DFT results

Task: estimate the HSE06 hybrid DFT result for the (100) surface of CaTi2WO8 (space group C2/m) (7.0 Å film).
Answer: computed band gap 4.32 eV

Q: What does HSE06 hybrid DFT give for the (100) surface of In2Ga3AsSb4 (space group Imm2) (8.7 Å film)?
A: The computed band gap is 1.15 eV.

Q: What does HSE06 hybrid DFT give for a (100) slab of Pt-Ni-Cu compound Pt4NiCu5 (space group C2/m) (13.0 Å film)?
A: The computed band gap is 0.00 eV.

Measurements on bulk In2S3 (I41/amd) find a band gap of 2.1 eV.
Q: What does HSE06 hybrid DFT give for the (10-10) surface of In2S3 (space group R-3c) (7.6 Å film)?
A: The computed band gap is 2.52 eV.

Task: estimate the DFT (PBEsol) result for Mg2SSe(100) surface (space group Pmmn) (5.6 Å film).
Answer: computed band gap 0.42 eV

Q: What does DFT-LDA give for CsO3Br(11-20) surface (space group R3m) (16.1 Å film)?
A: The computed band gap is 4.47 eV.

Task: estimate the HISS+SOC result for Ta2Nb (space group I4/mmm).
Answer: computed band gap 0.00 eV

Q: What does HSE06 hybrid DFT give for the Ca-Mg-In compound Ca2Mg3In2 (space group P-1)?
A: The computed band gap is 0.00 eV.